Calculated properties

[r2SCAN] substitutional In on the Mo site in amorphous MoN, average over sites (remark: not checked against measurements; a learned potential made the glass; some hops end in hardly any well; only 2 sites gave a value; sites were chosen for an easy hop of the host's atom): Ea(vacancy hop) − Ea(Mo self-hop), from barrier difference minus vacancy binding = -2.30 eV